When lead incorporated on the tin sublattice in SnPd₂Sc₂ (P4/mbm, No. 127) (1 out of 6) is calculated with optB88-vdW, the mean density of states in a window of roughly ±0.4 eV centred on EF is 0.594 states/eV per atom.
When Hg substituting for Ag in NaAgC2N2 (R-3m) (1 in 4) is calculated with r²SCAN (remark: doubtful), the average bond length at the dopant site (2 nearest neighbors) is 1.997 Å.
We ran HSE on bismuth incorporated on the niobium sublattice in NbLa₃O₇ (Cmcm, No. 63) (1 out of 4) and found that its lattice parameter a is 11.13 Å, its lattice constant b is 7.690 Å, its lattice constant c is 7.793 Å, its average bond length at the dopant site (6 nearest neighbors) is 2.082 Å and its volumetric strain based on volume per atom is 1.790 %.
When a double perovskite CuIrSr₂O₆(100) slab (slab thickness = 5.3 Å) is calculated with PBEsol+SOC (remark: not the ground state), the net magnetic moment μ is 0.0 μ_B/atom.
We ran rev-vdW-DF2 on a neutral Pd-on-As antisite in Pd2CuAs (Fm-3m) (32-atom cell, from the pure elements) (remark: doubtful: it includes the strain energy of another functional's geometry) and found that its energy of formation is 0.0 eV.
We ran GW (G₀W₀@HSE06) on Zn₂CaRb₂S₄ (C2/m, No. 12) and found that its calculated max. energy gap near EF is 4.248 eV and its calculated highest occupied to lowest unoccupied eigenvalue gap is 4.248 eV.
We ran HSE on Y₄CaBaO₈ (F-43m, No. 216) and found that its density is 4.710 g cm⁻³, its mean nearest-neighbour (NN) spacing is 2.295 Å, its lattice parameter a is 9.769 Å, its mean Ba–neighbor distance (4 nearest neighbors) is 2.467 Å and its mean Ca–neighbor distance (4 nearest neighbors) is 2.335 Å.
We ran GGA-PBEsol on the (001) surface of Ag8Cu (P-1) (18.3 Å film) and found that its mean density of states in a window of roughly ±0.2 eV centred on EF is 0.275 states/eV per atom.
We ran HSE on ruthenium incorporated on the strontium sublattice (4-fold site) in HfSrO₃ (Cmcm, No. 63) (1 out of 8) (remark: doubtful: it includes the strain energy of another functional's geometry) and found that its substitutional energy is 7.1 eV.
When a Zn₂ZrSc(110) slab (P4/mmm, No. 123) (slab thickness = 6.9 Å) is calculated with HSEsol+SOC, the mean density of states in a window of roughly ±0.2 eV centred on EF is 0.808 states/eV per atom.
When TiPtNi₃Si₃ (Cmm2, No. 35) is calculated with GGA-PBEsol, the volume is 12 Å³/atom.
We ran OFR2 on a neutral Sn-on-Ca antisite (site 2 of 2) in Ca3LaSn12 (P4/mmm) (32-atom cell, from the pure elements) (remark: doubtful: it includes the strain energy of another functional's geometry) and found that its energy of formation is 2.4 eV.
When SnTaZrSe₆ (Cm, No. 8) is calculated with HSE06+D3(BJ) (remark: doubtful: it includes the strain energy of another functional's geometry), the formation energy per atom is -0.9 eV atom⁻¹.
We ran HSE on a TiMgO₃(100) slab (P-1, No. 2) (slab thickness = 10.0 Å) and found that its calculated minimum direct band gap is 5.216 eV. As measured, bulk TiMgO3 (geikielite, R-3) has a band gap of 3.7 eV.
When gallium incorporated on the zinc sublattice in ZnCN₂ (I-42d, No. 122) (1 out of 12) is calculated with r2SCAN+D4, the substitutional energy is 1.7 eV.
We ran optB88-vdW on a HfSc₂P₂(101) slab (P4/mbm, No. 127) (slab thickness = 12.7 Å) (remark: doubtful: it includes the strain energy of another functional's geometry) and found that its surface formation energy is 2.0 J/m2.